Simulation summary

1. SiCl2 adsorbed on bare Cu(111), coverage 1.14 per nm², intact: rev-vdW-DF2 (remark: the same calculation in r2SCAN+rVV10 missed its lab check; at best metastable, as a reacted form is lower in r2SCAN+rVV10) adsorption energy (negative if bound) -1.88 eV
2. Sb(NMe2)3 adsorbed on hydroxylated α-Al2O3(0001), with 15.3 bridging OH per nm², coverage 0.73 per nm², intact: r2SCAN+rVV10 (remark: not checked against measurements) adsorption energy (negative if bound) -0.86 eV
3. CH3I adsorbed on the (110) facet of Al3Ti with Al as the terminating layer: optB88-vdW//rev-vdW-DF2 (remark: the same calculation in rev-vdW-DF2 missed its lab check) adsorption energy (negative if bound) -0.47 eV, formation energy (against CH4(g), HI(g) and H2(g)) 0.16 eV
4. SiMe3(OMe) adsorbed on amorphous Si3N4 with 4.3 NH2 and 4.3 NH per nm², coverage 0.86 per nm², intact: ωB97M-V//r2SCAN+rVV10 (remark: not checked against measurements; one small patch, and a learned potential made the glass; the surface is metastable, as it has a lower form) adsorption energy (negative if bound) -0.77 eV
5. CH3I(ads) on W(110): rev-vdW-DF2 (remark: this method missed its lab check) adsorption energy (negative if bound) -1.23 eV, formation energy (against CH4(g), HI(g) and H2(g)) -0.58 eV
6. atomic F adsorbed on α-cristobalite SiO2(101) with 2.4 OSiMe3 and 2.4 OH per nm², coverage 0.61 per nm²: HSE06-D3//r2SCAN+rVV10 (remark: not checked against measurements; distant slab atoms move, so it may depend on the cell's size; one of several forms of this termination; at best metastable, as a reacted form is lower in r2SCAN+rVV10) adsorption energy (negative if bound) -0.85 eV, adsorption energy (against half a free F2 molecule) -0.08 eV
7. SiMe4 adsorbed on bare CoSi2(111), ending in a Si-Co-Si trilayer, coverage 0.91 per nm², intact: rev-vdW-DF2 (remark: not checked against measurements) adsorption energy (negative if bound) -0.37 eV
8. Al(CH3CH(CH2)CH3)2(CH3CH(CH3)O) adsorbed on Al-terminated γ-TiAl(110): r2SCAN+rVV10//rev-vdW-DF2 (remark: the same calculation in rev-vdW-DF2 missed its lab check; some starts fell apart, so it may be short-lived; the slab's lower magnetic state isn't used) adsorption energy (negative if bound) -2.27 eV, formation energy (against Al(s), CH4(g), H2O(g) and H2(g)) 5.10 eV
9. NH3 adsorption on fluorinated bixbyite Y2O3(111), bridging F coverage 3.1 nm⁻², coverage 0.52 per nm², intact: RPA+rSE@PBEsol//r2SCAN+rVV10 (remark: not checked against measurements) adsorption energy (negative if bound) -1.00 eV
10. C2H2 adsorption on Si(100)-2×1 with a single H on each atom of every dimer, coverage 0.85 per nm², intact: ωB97M-V//r2SCAN+rVV10 (remark: not checked against measurements; at best metastable, as a reacted form is lower in r2SCAN+rVV10) adsorption energy (negative if bound) -0.16 eV
11. TaCl5 adsorbed on Ge(100)-(2×1), with one Cl on each dimer atom, coverage 0.78 per nm², intact: ωB97M-V//r2SCAN+rVV10 (remark: not checked against measurements) adsorption energy (negative if bound) -0.48 eV
12. SiF2(ads) on Ru(0001): optB88-vdW//rev-vdW-DF2 (remark: the same calculation in rev-vdW-DF2 missed its lab check) adsorption energy (negative if bound) -2.70 eV, formation energy (against HF(g), SiH4(g) and H2(g)) -3.90 eV
13. H2 on C6H6-precovered Mo(110) (1.1 C6H6/nm²), 1.75 nm² cell: rev-vdW-DF2 (remark: this method missed its lab check on clean surfaces) adsorption energy (negative if bound) -0.40 eV
14. SiCl4 on wurtzite-type ZnO(10-10) bearing 3.0 singly coordinated OH, 3.0 bridging OH and 3.0 molecular H2O per nm², coverage 0.75 per nm², intact: HSE06-D3//r2SCAN+rVV10 (remark: not checked against measurements; partly dissociated, with a bond stretched by over 18%; at best metastable, as a reacted form is lower in r2SCAN+rVV10; a bond of the surface opens) adsorption energy (negative if bound) -0.86 eV
15. HfCl4 on Si0.5Ge0.5(100)-(2×1):H, one H on every dimer atom, coverage 0.82 per nm², intact: r2SCAN+rVV10 (remark: not checked against measurements; one random arrangement of the alloy) adsorption energy (negative if bound) -0.51 eV
16. H2S on the bare nickel (111) surface, coverage 1.20 per nm², intact: vdW-DF2 (remark: the same calculation in r2SCAN+rVV10 missed its lab check; at best metastable, as a reacted form is lower in r2SCAN+rVV10) adsorption energy (negative if bound) -0.48 eV
17. adsorbed H2S on the hydroxylated (-111) surface of monoclinic ZrO2, with 4.5 bridging OH groups per nm², coverage 0.75 per nm², intact: ωB97M-V//r2SCAN+rVV10 (remark: not checked against measurements; at best metastable, as a reacted form is lower in r2SCAN+rVV10) adsorption energy (negative if bound) -0.71 eV
18. SiMe3Cl adsorbed on bare Cu2O(111), coverage 0.81 per nm², intact: rev-vdW-DF2//r2SCAN+rVV10 (remark: not checked against measurements; at best metastable, as a reacted form is lower in r2SCAN+rVV10) adsorption energy (negative if bound) -0.88 eV
19. trimethyl(pyrrolidino)silane adsorbed on hydroxylated anatase TiO2(001), with 4.7 terminal OH per nm², coverage 0.78 per nm², intact: HSE06-D3//r2SCAN+rVV10 (remark: not checked against measurements; the real surface's reconstruction is left out; at best metastable, as a reacted form is lower in r2SCAN+rVV10) adsorption energy (negative if bound) -1.12 eV
20. Cl-precovered Rh(111) (6.0 Cl per nm²) with adsorbed H2O, 1.01 nm² cell: RPBE//rev-vdW-DF2 (remark: the same calculation in rev-vdW-DF2 missed its lab check on clean surfaces) adsorption energy (negative if bound) -0.19 eV, change in adsorption energy from the clean surface (positive if weaker) -0.11 eV
21. clean beta-phase Mo2N(001) substrate after Mo(CO)6 adsorption, coverage 0.69 per nm², intact: vdW-DF2 (remark: the same calculation in r2SCAN+rVV10 missed its lab check; the surface is metastable, as it has a lower form; at best metastable, as a reacted form is lower in r2SCAN+rVV10) adsorption energy (negative if bound) -1.56 eV
22. CH2NCCH adsorbed on Al/Co-terminated CoAl(110): optB88-vdW//rev-vdW-DF2 (remark: the same calculation in rev-vdW-DF2 missed its lab check) adsorption energy (negative if bound) -3.21 eV, formation energy (against CH4(g), NH3(g) and H2(g)) 3.91 eV
23. SiH2Cl2 adsorbed on the (10-12) facet of TaSi2 with Si as the terminating layer: r2SCAN+rVV10//rev-vdW-DF2 (remark: the same calculation in rev-vdW-DF2 missed its lab check; some starts fell apart, so it may be short-lived) adsorption energy (negative if bound) -0.91 eV, formation energy (against HCl(g), SiH4(g) and H2(g)) -2.57 eV
24. HCl adsorbed on the (100) facet of RuAl with Al as the terminating layer: r2SCAN+rVV10//rev-vdW-DF2 (remark: the same calculation in rev-vdW-DF2 missed its lab check) adsorption energy (negative if bound) -0.30 eV
25. HF adsorbate on Ru/Si-terminated RuSi(110) in the CsCl structure: r2SCAN+rVV10//rev-vdW-DF2 (remark: the same calculation in rev-vdW-DF2 missed its lab check) adsorption energy (negative if bound) -0.21 eV
26. Al(C2H5)3 adsorbed on the CO-precovered (6.4 nm⁻²), Al/Ni-terminated NiAl(110) surface, 0.94 nm² cell: RPBE//rev-vdW-DF2 (remark: the same calculation in rev-vdW-DF2 missed its lab check on clean surfaces) adsorption energy (negative if bound) 0.66 eV
27. EtOH adsorbed on bare monoclinic HfO2(-111), coverage 0.76 per nm², intact: rev-vdW-DF2//r2SCAN+rVV10 adsorption energy (negative if bound) -1.42 eV
28. HN(CH3)2 on Si-terminated TiSi(210) (b < c < a setting): rev-vdW-DF2 (remark: this method missed its lab check) adsorption energy (negative if bound) -1.41 eV, formation energy (against CH4(g), NH3(g) and H2(g)) 0.48 eV
29. GaMe3 adsorbed on a free monolayer of WSe2, coverage 0.66 per nm², intact: HSE06-D3//r2SCAN+rVV10 (remark: not checked against measurements) adsorption energy (negative if bound) -0.78 eV
30. Hacac adsorbed on Ni/Si-terminated NiSi(111), Hacac: acetylacetone (enol): rev-vdW-DF2 (remark: this method missed its lab check) adsorption energy (negative if bound) -1.72 eV, formation energy (against CH4(g), H2O(g) and H2(g)) 3.58 eV
31. atomic Cl adsorbed on Si-terminated MnP-type RhSi(011) (axes b < a < c): rev-vdW-DF2 (remark: this method missed its lab check) adsorption energy (negative if bound) -3.63 eV, formation energy (against HCl(g) and H2(g)) -1.35 eV
32. benzotriazole adsorbed on bare TiN(100), coverage 0.86 per nm², intact: rev-vdW-DF2 (remark: the same calculation in r2SCAN+rVV10 missed its lab check; the program warned about an electronic state) adsorption energy (negative if bound) -1.42 eV